At the DFT-r2SCAN level, Gd3 O7 Re1 (Cmcm, #63) shows a Curie Weiss temperature of -16 K.

According to r2SCAN+U shifted to the HSE06 gap, schneiderhöhnite (Fe$_{4}$As$_{5}$O$_{13}$) has a computed onset above band gap of 0.04 eV, an onset of direct absorption at 10 per μm of 3.37 eV, a direct absorption at 589 nm of 0.61 per μm and an efficiency of an ideal solar cell 0.5 μm thick by direct absorption of 16.7 %.

According to r2SCAN+rVV10, As1 Cd2 Sb3 Sn2 (C2, #5) has a states at the Fermi level of 0.002 per eV per atom.

According to DFT-r2SCAN, Hf1 Rh4 Zn3 (P4/mmm, #123) has a mean Bader basin volume (Hf) of 11.8 Å³, a mean Bader basin volume (Rh) of 17.1 Å³ and a mean Bader basin volume (Zn) of 11.0 Å³.

At the DFT-HSE06 level, AgCuRhO4 (Imma) shows a computed band gap of 0.00 eV.

At the DFT-r2SCAN level, the 119Sn Mössbauer spectrum of Mg2Rh3Sn2 (R3m) shows a mean isomer shift against CaSnO3 or SnO2 of 1.48 mm/s.

According to r2SCAN+rVV10, F5 K1 N1 (C2/m, #12) has an energy above hull of 28 meV/atom, a cohesive energy of 2.65 eV/atom and a density of 2.30 g/cm³.

According to r2SCAN+rVV10, C$_{20}$H$_{10}$Br$_{2}$O$_{5}$ (Cc, #9) has an electrons per atom (filled shells, C 2p) of 2.7, a band centre from the valence band top (filled shells, C 2p) of -5.19 eV, an electrons per atom (filled shells, H 1s) of 0.7, a band centre from the valence band top (filled shells, H 1s) of -7.15 eV, an electrons per atom (filled shells, O 2p) of 4.1 and a band centre from the valence band top (filled shells, O 2p) of -5.81 eV.

According to r2SCAN+U, Co1 Ga1 O6 Te1 (C2/c, #15) has an electrons per atom (filled shells, Te 5s) of 0.7, a band centre from the valence band top (filled shells, Te 5s) of -9.60 eV, an electrons per atom (filled shells, Te 5p) of 1.2, a band centre from the valence band top (filled shells, Te 5p) of -5.37 eV, an electrons per atom (filled shells, O 2p) of 5.0 and a band centre from the valence band top (filled shells, O 2p) of -2.66 eV.

According to DFT-r2SCAN, Ca1 In1 Mg2 (F$\bar{4}$3m, #216) has a permittivity at 633 nm (ε1) of -11 and a permittivity at 633 nm (ε2) of 26.

According to DFT-r2SCAN, TiRuIrIn (F-43m) has a plasma frequency of 0.97 eV, a rms Fermi velocity of 2.96 ×10⁵ m/s and a resistivity times mean free path of 182 ×10⁻¹⁶ Ω m².

According to r2SCAN+U shifted to the HSE06 gap, Ce1 K2 O4 Y1 (P2/m, #10) has a refractive index at long wavelengths of 1.82, an electronic permittivity of 3.30, a refractive index at 589 nm of 1.85, a birefringence at long wavelengths of 0.078, a birefringence at 589 nm of 0.082 and an onset of direct absorption at 1 per μm of 2.85 eV.

According to DFT-r2SCAN, Nb4CuGaC2 (P-6m2) has a mean interband ε2 from 800 to 2500 nm of 44.

At the DFT-r2SCAN level, Al3 Ca3 Ni1 Si2 (P$\bar{6}$2m, #189) shows a states at the Fermi level of 0.35 per eV per atom.

At the r2SCAN shifted to the HSE06 gap+SOC level, Br8 In1 K3 Tl4 (R$\bar{3}$m, #166) shows a refractive index at long wavelengths of 2.03, an electronic permittivity of 4.13, a refractive index at 589 nm of 2.16, a birefringence at long wavelengths of 0.007, a birefringence at 589 nm of 0.008 and an onset of direct absorption at 1 per μm of 2.46 eV.

At the DFT-r2SCAN level, Ca1 Fe1 Y3 (Pm$\bar{3}$m, #221) shows a states at the Fermi level per eV per atom of its element (Ca 3d) of 0.48, a states at the Fermi level per eV per atom of its element (Y 4d) of 0.84 and a states at the Fermi level per eV per atom of its element (Fe 3d) of 0.27.

According to r2SCAN+rVV10, Br6 Fr2 Ta1 (Fm$\bar{3}$m, #225) has a site moments (Ta) of 0.62 μB.

According to DFT-r2SCAN, WMoB2 (I-4m2) has a states at Fermi level with spin-orbit coupling of 0.30 per eV per atom.

According to DFT-r2SCAN, Au3 Ta1 Zn2 (P4/mmm, #123) has a states at the Fermi level per eV per atom of its element (Ta 5d) of 0.86, a states at the Fermi level per eV per atom of its element (Au 5d) of 0.082 and a states at the Fermi level per eV per atom of its element (Zn 3d) of 0.005.

According to DFT-r2SCAN, Ag2 In5 Mg4 (P2/m, #10) has a reflectance (450 nm) of 82 %, a reflectance (550 nm) of 84 %, a reflectance (633 nm) of 86 % and a reflectance (650 nm) of 86 %.

At the DFT-r2SCAN level, Be3 Te4 Zn1 (P$\bar{4}$3m, #215) shows a bulk modulus of 57 GPa.

At the DFT-r2SCAN level, Au1 Ir1 Pt1 Zn3 Zr3 (P$\bar{6}$, #174) shows an electrons per atom (filled shells, Zr 4d) of 3.2, a band centre from the Fermi level (filled shells, Zr 4d) of -2.50 eV, an electrons per atom (filled shells, Ir 5d) of 8.0, a band centre from the Fermi level (filled shells, Ir 5d) of -3.20 eV, an electrons per atom (filled shells, Pt 5d) of 9.0 and a band centre from the Fermi level (filled shells, Pt 5d) of -3.91 eV.

At the DFT-r2SCAN level, Y2ScRhAl3Ge2 (Amm2) shows a mean interband ε2 from 800 to 2500 nm of 15.

At the DFT-r2SCAN level, Ag1 Mg5 (P4/mmm, #123) shows a field gradient Vzz (Ag) of 1.69 ×10²¹ V/m² and a field gradient's asymmetry (Ag) of 0.00.